DFT results

## YScN2 [C2/m]
SevenNet-0 (machine-learned potential) results
remark: without LO-TO splitting
top optical phonon: 612 cm⁻¹

## ScAl3C3 [P63/mmc], neutral Al vacancy (3-fold site), 42-atom cell
PBE results
remark: doubtful: the moment doesn't fit the electron count, so bands are partly filled on this k-mesh
calculated gap between filled and empty levels: 0.000 eV

## strontium selenide [Fm-3m], neutral Se vacancy (V_Se), simulation box of 32 atoms
PBEsol+D3 results
remark: doubtful
net spin moment of the cell: 0.000 μB

## low quartz (silicon dioxide), (0001) surface, 5.5 Å thick
PBE+D3(BJ) results
electron affinity: 4.98 eV
experimental value: SiO2 (amorphous): electron affinity = 0.9 eV (298 K)

## GaAlN2 (gallium aluminum nitride) [C222], Zn incorporated on the Al sublattice (Zn_Al), biaxially strained by -1.5% in the (110) plane ({100} in cubic notation), substituted fraction 1/8
PBEsol results
calculated widest gap near the Fermi level: 2.588 eV
calculated gap between filled and empty levels: 0.000 eV

## Ta [Im-3m], (111) surface, 4.7 Å film
EAM (force field) results
surface energy: 2.55 J/m²
experimental value: Ta (Im-3m): mean surface energy = 2.5 J/m² (solid-vapor, at the melting point)

## CoNi2Si6 (cobalt nickel silicide) [P-3m1], (10-10) surface, 9.9 Å thick
PBE results
work function: 4.78 eV

## Cd3HgSe4 (cadmium mercury selenide) [P-43m]
PET-OMat-S (machine-learned potential) results
volume: 30.1 Å³ per atom